First-principles data

Crystal; System; Functional; Remark; Result
amorphous multicomponent oxide with In, Ga and Zn cations in a mole ratio of 1:2:1; "Ga atom (neighbours O at 1.83, 1.83 and 1.85 Å; H at 1.64 Å; nearest metal In at 3.09 Å; 1.64 Å from the defect) at an O vacancy holding one H (charge +1; as H on metal; the missing O was bonded to 1 In, 1 Ga and 1 Zn; nearest metals Ga at 1.7 Å, Zn at 1.9 Å, In at 2.9 Å, Zn at 3.5 Å and Ga at 3.5 Å)"; DFT-r2SCAN; "not checked against measurements; a learned potential made the glass; includes a lasting rearrangement of the glass; without the cell's charged background, about 0.2 eV higher per unit of positive charge; with the core hole its sign may differ"; "initial-state Ga 1s binding-energy shift (relative to its element's mean in the defect-free film) 0.16 eV; initial-state Ga 1s binding-energy shift (relative to the same atom without the defect) 0.59 eV"
amorphous InGaZnO4 of low density (5.24 g/cm³); "Ga atom (neighbours O at 1.83, 1.84, 2.00, 2.02 and 2.04 Å; nearest metal Ga at 2.80 Å), defect-free, quenched sample 3"; DFT-r2SCAN; "not checked against measurements; a learned potential made the glass"; initial-state Ga 1s binding-energy shift (relative to its element's mean in the defect-free film) 0.27 eV
amorphous multicomponent oxide with In, Ga and Zn cations in a mole ratio of 1:3:2; "Ga atom (bonded to 4 O; to 5 O without the defect; 2.50 Å from the defect) at interstitial H (charge -1; as H on metal; nearest metals Zn at 1.7 Å, Zn at 2.1 Å, Ga at 2.5 Å, In at 3.2 Å and Zn at 3.4 Å)"; DFT-r2SCAN; "not checked against measurements; a learned potential made the glass; usually not the lowest form at this charge; without the cell's charged background, about 0.2 eV higher per unit of positive charge; with the core hole its sign may differ"; "initial-state Ga 1s binding-energy shift (relative to its element's mean in the defect-free film) 0.16 eV; initial-state Ga 1s binding-energy shift (relative to the same atom without the defect) 0.06 eV"
In-Ga-O in the amorphous phase (In:Ga at. ratio 1:2); "Ga atom (bonded to 5 O; 3.80 Å from the defect) at an O vacancy holding one H (charge -1; as H on metal; the missing O was bonded to 4 Ga; nearest metals Ga at 1.7 Å, Ga at 2.0 Å, Ga at 2.2 Å, Ga at 2.2 Å and Ga at 3.3 Å)"; DFT-r2SCAN; "not checked against measurements; a learned potential made the glass; it may ionize in a larger cell; metals trap two of the electrons, and in HSE06 such forms are almost never as stable as charge +1; without the cell's charged background, about 0.2 eV higher per unit of positive charge; with the core hole its sign may differ"; "initial-state Ga 1s binding-energy shift (relative to its element's mean in the defect-free film) 0.07 eV; initial-state Ga 1s binding-energy shift (relative to the same atom without the defect) 0.09 eV"
amorphous multicomponent oxide with In, Ga and Zn cations in a mole ratio of 3:1:2; "Ga atom (bonded to 4 O; 2.88 Å from the defect) at an O vacancy holding two H (charge 0; as two H on metals; the missing O was bonded to 2 In and 1 Ga; nearest metals Ga at 1.8 Å, In at 2.1 Å, In at 2.4 Å, Ga at 3.4 Å and Zn at 3.5 Å)"; DFT-r2SCAN; "not checked against measurements; a learned potential made the glass; with the core hole its sign may differ"; "initial-state Ga 1s binding-energy shift (relative to its element's mean in the defect-free film) 0.14 eV; initial-state Ga 1s binding-energy shift (relative to the same atom without the defect) -0.03 eV"
amorphous multicomponent oxide with In, Ga and Zn cations in a mole ratio of 2:1:1; "Ga atom (bonded to 4 O; 3.14 Å from the defect) at interstitial H (charge +1; as a hydroxyl; nearest metals Zn at 2.4 Å, Ga at 2.5 Å, In at 2.7 Å, Zn at 2.8 Å and Ga at 3.1 Å)"; DFT-r2SCAN; "not checked against measurements; a learned potential made the glass; without the cell's charged background, about 0.2 eV higher per unit of positive charge; with the core hole its sign may differ"; "initial-state Ga 1s binding-energy shift (relative to its element's mean in the defect-free film) 0.15 eV; initial-state Ga 1s binding-energy shift (relative to the same atom without the defect) 0.02 eV"
amorphous multicomponent oxide with In, Ga and Zn cations in a mole ratio of 1:4:1; "Ga atom (bonded to 4 O; 3.77 Å from the defect) at an O vacancy holding one H (charge +1; as H on metal; the missing O was bonded to 1 In and 2 Ga; nearest metals Ga at 1.9 Å, In at 2.5 Å, Ga at 2.9 Å, Ga at 2.9 Å and Ga at 3.3 Å)"; DFT-r2SCAN; "not checked against measurements; a learned potential made the glass; without the cell's charged background, about 0.2 eV higher per unit of positive charge; with the core hole its sign may differ"; "initial-state Ga 1s binding-energy shift (relative to its element's mean in the defect-free film) 0.37 eV; initial-state Ga 1s binding-energy shift (relative to the same atom without the defect) 0.05 eV"
In-Ga-O in the amorphous phase (In:Ga at. ratio 1:5); "Ga atom (bonded to 5 O; 3.92 Å from the defect) at interstitial H (charge -1; as H on metal; nearest metals Ga at 1.6 Å, Ga at 2.0 Å, Ga at 2.4 Å, In at 3.1 Å and Ga at 3.2 Å)"; DFT-r2SCAN; "not checked against measurements; a learned potential made the glass; usually not the lowest form at this charge; without the cell's charged background, about 0.2 eV higher per unit of positive charge; with the core hole its sign may differ"; "initial-state Ga 1s binding-energy shift (relative to its element's mean in the defect-free film) 0.06 eV; initial-state Ga 1s binding-energy shift (relative to the same atom without the defect) 0.07 eV"
In-Ga-O in the amorphous phase (In:Ga at. ratio 3:1); "Ga atom (bonded to 5 O; 3.26 Å from the defect) at an O vacancy holding one H (charge +1; as H on metal; the missing O was bonded to 1 In and 2 Ga; nearest metals Ga at 2.1 Å, In at 2.3 Å, Ga at 2.7 Å, Ga at 3.3 Å and In at 3.5 Å)"; DFT-r2SCAN; "not checked against measurements; a learned potential made the glass; without the cell's charged background, about 0.2 eV higher per unit of positive charge; with the core hole its sign may differ"; "initial-state Ga 1s binding-energy shift (relative to its element's mean in the defect-free film) -0.22 eV; initial-state Ga 1s binding-energy shift (relative to the same atom without the defect) -0.01 eV"
Ga-Zn-O in the amorphous phase (Ga:Zn at. ratio 1:2); "Ga atom (bonded to 4 O; 3.54 Å from the defect) at an O vacancy (charge 0; the missing O was bonded to 2 Ga and 2 Zn; nearest metals Ga at 1.6 Å, Ga at 1.7 Å, Zn at 2.6 Å, Zn at 2.8 Å and Zn at 3.3 Å)"; DFT-r2SCAN; "not checked against measurements; a learned potential made the glass; includes a lasting rearrangement of the glass; with the core hole its sign may differ"; "initial-state Ga 1s binding-energy shift (relative to its element's mean in the defect-free film) -0.02 eV; initial-state Ga 1s binding-energy shift (relative to the same atom without the defect) 0.05 eV"
amorphous In-Ga oxide (In:Ga = 1:1); "Ga atom (bonded to 4 O; to 5 O without the defect; 2.16 Å from the defect) at an O vacancy holding two H (charge +2; as one H on metal and a hydroxyl; the missing O was bonded to 1 In and 2 Ga; nearest metals In at 2.0 Å, Ga at 2.2 Å, Ga at 2.2 Å, Ga at 3.2 Å and In at 3.3 Å)"; DFT-r2SCAN; "not checked against measurements; a learned potential made the glass; the structure isn't a minimum in HSE06; without the cell's charged background, about 0.2 eV higher per unit of positive charge; with the core hole its sign may differ"; "initial-state Ga 1s binding-energy shift (relative to its element's mean in the defect-free film) 0.53 eV; initial-state Ga 1s binding-energy shift (relative to the same atom without the defect) 0.22 eV"
amorphous Ga2O3; "Ga atom (bonded to 4 O; to 5 O without the defect; 2.12 Å from the defect) at an O vacancy (charge 0; the missing O was bonded to 4 Ga; nearest metals Ga at 1.4 Å, Ga at 2.0 Å, Ga at 2.1 Å, Ga at 2.2 Å and Ga at 3.4 Å)"; DFT-r2SCAN; "not checked against measurements; a learned potential made the glass; with the core hole its sign may differ"; "initial-state Ga 1s binding-energy shift (relative to its element's mean in the defect-free film) 0.11 eV; initial-state Ga 1s binding-energy shift (relative to the same atom without the defect) 0.21 eV"
amorphous Ga-Zn oxide (Ga:Zn = 5:1); "Ga atom (bonded to 4 O; 3.83 Å from the defect) at an O vacancy holding one H (charge +1; as H on metal; the missing O was bonded to 2 Ga and 1 Zn; nearest metals Ga at 1.9 Å, Ga at 2.0 Å, Ga at 3.2 Å, Ga at 3.3 Å and Zn at 3.5 Å)"; DFT-r2SCAN; "not checked against measurements; a learned potential made the glass; without the cell's charged background, about 0.2 eV higher per unit of positive charge; with the core hole its sign may differ"; "initial-state Ga 1s binding-energy shift (relative to its element's mean in the defect-free film) 0.18 eV; initial-state Ga 1s binding-energy shift (relative to the same atom without the defect) 0.02 eV"
amorphous multicomponent oxide with In, Ga and Zn cations in a mole ratio of 2:2:1; "Ga atom (bonded to 5 O; 3.50 Å from the defect) at interstitial H (charge -1; as H on metal; nearest metals In at 1.9 Å, In at 2.0 Å, Zn at 2.5 Å, Ga at 2.7 Å and Zn at 3.1 Å)"; DFT-r2SCAN; "not checked against measurements; a learned potential made the glass; usually not the lowest form at this charge; includes a lasting rearrangement of the glass; without the cell's charged background, about 0.2 eV higher per unit of positive charge; with the core hole its sign may differ"; "initial-state Ga 1s binding-energy shift (relative to its element's mean in the defect-free film) -0.07 eV; initial-state Ga 1s binding-energy shift (relative to the same atom without the defect) 0.09 eV"